Simulation summary

crystal  symmetry  theory  result
MgYAuAg  F-43m  PET-OMAD-S (machine-learned potential)  Hill shear modulus 22.94 GPa; E_Hill 62.82 GPa; stiffness matrix element C11 105.9 GPa; stiffness matrix element C12 67.01 GPa; stiffness matrix element C44 25.64 GPa; VRH Poisson's ratio 0.369
cubic sodium hexafluorotantalate  Fm-3m, cubic  DFT-LDA  Hill shear modulus 10.91 GPa; E_Hill 29.49 GPa; stiffness matrix element C11 88.99 GPa; stiffness matrix element C12 5.26 GPa; stiffness matrix element C44 2.30 GPa
rhombohedral GaSiP  R3m, rhombohedral  DFT (r2SCAN)  Hill shear modulus 61.21 GPa; E_Hill 149.6 GPa; stiffness matrix element C11 177.4 GPa; stiffness matrix element C12 52.46 GPa; stiffness matrix element C13 35.48 GPa
orthorhombic PdRb2F3Br  Amm2, orthorhombic  DFT (PBEsol)  Hill shear modulus 9.38 GPa; E_Hill 24.04 GPa; VRH Poisson's ratio 0.282; speed of sound (longitudinal, polycrystalline) 2.654 km s⁻¹; vt (polycrystal) 1.463 km s⁻¹
orthorhombic AlAg2F5  Immm, orthorhombic  DFT (PBEsol)  Hill shear modulus 20.87 GPa; E_Hill 57.20 GPa; VRH Poisson's ratio 0.370; speed of sound (longitudinal, polycrystalline) 4.304 km s⁻¹; vt (polycrystal) 1.954 km s⁻¹
tetragonal NiYSiN  P4/nmm, tetragonal  PET-OMAD-S (machine-learned potential)  Hill shear modulus 72.95 GPa; E_Hill 189.3 GPa; stiffness matrix element C11 207.3 GPa; stiffness matrix element C12 110.2 GPa; stiffness matrix element C13 125.7 GPa; stiffness matrix element C33 290.5 GPa
tetragonal GaIn4NAs4  I-4, tetragonal  DFT (PBEsol)  Hill shear modulus 31.85 GPa; E_Hill 82.72 GPa; stiffness matrix element C11 103.7 GPa; stiffness matrix element C12 46.00 GPa; stiffness matrix element C13 55.14 GPa; stiffness matrix element C33 96.57 GPa
monoclinic K2H2Se  C2/c, monoclinic  DFT (PBEsol)  Hill shear modulus 7.06 GPa; E_Hill 18.77 GPa; VRH Poisson's ratio 0.329; speed of sound (longitudinal, polycrystalline) 3.383 km s⁻¹; vt (polycrystal) 1.706 km s⁻¹
MgCd4SSe4  R3m  PET-OMAD-S (machine-learned potential)  Hill shear modulus 14.41 GPa; E_Hill 39.55 GPa; stiffness matrix element C11 75.54 GPa; stiffness matrix element C12 41.78 GPa; stiffness matrix element C13 37.26 GPa; stiffness matrix element C33 79.81 GPa
TiWMoSi6  Fmm2  PET-MAD-S 1.6 (machine-learned potential)  Hill shear modulus 151.4 GPa; E_Hill 352.2 GPa; VRH Poisson's ratio 0.163; speed of sound (longitudinal, polycrystalline) 7.425 km s⁻¹; vt (polycrystal) 4.712 km s⁻¹; θD^el 649.2 K
Sr7CaAs4  R3m  PET-MAD-S 1.6 (machine-learned potential)  Hill shear modulus 16.07 GPa; E_Hill 39.34 GPa; stiffness matrix element C11 50.72 GPa; stiffness matrix element C12 17.58 GPa; stiffness matrix element C13 7.75 GPa; stiffness matrix element C33 47.35 GPa
tetragonal ZnCuPt2  I4/mmm, tetragonal  PET-OMAD-S (machine-learned potential)  Hill shear modulus 62.67 GPa; E_Hill 169.8 GPa; stiffness matrix element C11 271.9 GPa; stiffness matrix element C12 152.2 GPa; stiffness matrix element C13 174.3 GPa; stiffness matrix element C33 216.9 GPa
tetragonal SnLaZn  P4/nmm, tetragonal  MACE-MPA-0 (machine-learned potential)  Hill shear modulus 21.13 GPa; E_Hill 56.13 GPa; stiffness matrix element C11 75.31 GPa; stiffness matrix element C12 35.23 GPa; stiffness matrix element C13 41.43 GPa; stiffness matrix element C33 117.0 GPa
tetragonal Sr2SbBr  P4/mmm, tetragonal  SOGGA  Hill shear modulus 19.18 GPa; E_Hill 47.80 GPa; stiffness matrix element C11 50.60 GPa; stiffness matrix element C12 28.86 GPa; stiffness matrix element C13 5.84 GPa; stiffness matrix element C33 103.2 GPa
Sr6Mg3Zn2Cu  Cmmm  PET-MAD-S 1.6 (machine-learned potential)  Hill shear modulus 13.02 GPa; E_Hill 33.15 GPa; highest Gamma-point phonon wavenumber of the calculated cell 165.2 cm-1; enthalpy of mixing ΔH_mix from the P4/mmm end members Sr2MgZn and Sr2MgCu 1.396 meV/atom; VRH Poisson's ratio 0.273; speed of sound (longitudinal, polycrystalline) 3.510 km s⁻¹
zinc-blende magnesium telluride  -  DFT (PBEsol)  Hill shear modulus 11.68 GPa; E_Hill 31.67 GPa; stiffness matrix element C11 45.82 GPa; stiffness matrix element C12 31.88 GPa; stiffness matrix element C44 16.51 GPa; VRH Poisson's ratio 0.355
tetragonal Al2Au3  I4/mmm, tetragonal  PET-OMAD-S (machine-learned potential)  Hill shear modulus 23.65 GPa; E_Hill 66.92 GPa; stiffness matrix element C11 136.9 GPa; stiffness matrix element C12 122.6 GPa; stiffness matrix element C13 107.6 GPa; stiffness matrix element C33 266.3 GPa
Ba4MgTe5  R-3m  PET-OMat-S (machine-learned potential)  Hill shear modulus 13.55 GPa; E_Hill 35.39 GPa; stiffness matrix element C11 42.70 GPa; stiffness matrix element C12 24.45 GPa; stiffness matrix element C13 22.56 GPa; stiffness matrix element C33 49.46 GPa
TaNbMn  Ima2  MACE-MPA-0 (machine-learned potential)  Hill shear modulus 50.13 GPa; E_Hill 139.5 GPa; highest Gamma-point phonon wavenumber of the calculated cell 254.4 cm-1; enthalpy of mixing ΔH_mix from the I4/mcm end members Nb2Mn and Ta2Mn 2.415 meV/atom; VRH Poisson's ratio 0.391; speed of sound (longitudinal, polycrystalline) 4.992 km s⁻¹
GaAlS3  R3c  PET-OMAD-S (machine-learned potential)  Hill shear modulus 41.48 GPa; E_Hill 108.8 GPa; stiffness matrix element C11 164.5 GPa; stiffness matrix element C12 72.77 GPa; stiffness matrix element C13 57.11 GPa; stiffness matrix element C33 160.4 GPa
Sr2Sc2O2S3  C2/m  MACE-MPA-0+D3(BJ) (machine-learned potential)  Hill shear modulus 38.39 GPa; E_Hill 96.14 GPa; VRH Poisson's ratio 0.252; speed of sound (longitudinal, polycrystalline) 5.511 km s⁻¹; vt (polycrystal) 3.173 km s⁻¹; θD^el 392.9 K
orthorhombic ZnHgBeSe3  Imm2, orthorhombic  PET-OMat-S (machine-learned potential)  Hill shear modulus 23.36 GPa; E_Hill 61.48 GPa; VRH Poisson's ratio 0.316; speed of sound (longitudinal, polycrystalline) 3.792 km s⁻¹; vt (polycrystal) 1.967 km s⁻¹; θD^el 229.0 K
monoclinic Sn4PbSe5  C2/m, monoclinic  PET-MAD-S 1.6 (machine-learned potential)  Hill shear modulus 24.87 GPa; E_Hill 63.83 GPa; VRH Poisson's ratio 0.283; speed of sound (longitudinal, polycrystalline) 3.580 km s⁻¹; vt (polycrystal) 1.969 km s⁻¹; θD^el 215.5 K
trigonal Sn3Ge8Pb  P3m1, trigonal  MACE-MPA-0 (machine-learned potential)  Hill shear modulus 24.76 GPa; E_Hill 64.44 GPa; stiffness matrix element C11 86.58 GPa; stiffness matrix element C12 41.41 GPa; stiffness matrix element C13 30.95 GPa; stiffness matrix element C33 106.9 GPa